Computed values

formula; system; method; remark; quadrupole coupling C_Q of ¹⁷O [MHz]; field-gradient asymmetry η
InGaZnO4 in a low-density amorphous state at 5.53 g/cm³; O atom (bonded to 3 In and 1 Zn at 2.15 to 2.29 Å), defect-free, quenched sample 1; r2SCAN meta-GGA; "such values missed their lab check; a learned potential made the glass"; -1.29; 0.82